compound	symmetry	functional	remark	energy relative to the P21/m structure [meV/atom]
BaBi2	Fd-3m	r²SCAN	doubtful	152.4
AlSBr	P3m1	PET-OMAD-S+D3(BJ) (machine-learned potential)	-	-2.97
CsKMgPb	Ama2	HSE	doubtful: it includes the strain energy of another functional's geometry	8.69
La<sub>2</sub>NiCu	No. 123	vdW-DF2	doubtful: it includes the strain energy of another functional's geometry	87.47
AuAg	No. 221	PET-MAD-S 1.6 (machine-learned potential)	-	33.42
CaSnS<sub>2</sub>	No. 123	HSE	-	-17.58